r²SCAN gives the (101) surface of Ti2Nb3Al2Si2 in Pnma a r²SCAN adsorption energy E$_{ads}$ of molecularly adsorbed CH$_{4}$ of -0.32 eV.